1. RuO4 adsorbed on hydroxylated wurtzite ZnO(10-10), with 3.0 terminal OH, 3.0 bridging OH and 3.0 H2O per nm², coverage 0.75 per nm², intact: r2SCAN+rVV10 closest nonbonded contact between adsorbate Ru and surface O 3.08 Å, largest change in d(Ru–O) from the free to the adsorbed molecule 0.011 Å
2. RuCp2 adsorbed on bare α-MoO3(010), molecular adsorption, coverage 0.77 nm⁻²: r2SCAN+rVV10 (remark: the gap nearly closes, so it's sensitive to the cell and method) closest nonbonded contact between adsorbate Ru and surface O 3.60 Å, largest change in d(Ru–C) from the free to the adsorbed molecule 0.012 Å